First-principles data

Calculations on rhombohedral Zn₃Li₄ (R3̄m, #166) (starting from the R3̄m structure) with r²SCAN yield a density of 3.581 g/cm³, a mean distance to the nearest neighbour of 2.620 Å, a lattice constant a of 4.302 Å, a lattice constant c of 19.44 Å and a shortest distance from Zn to another atom of 2.574 Å.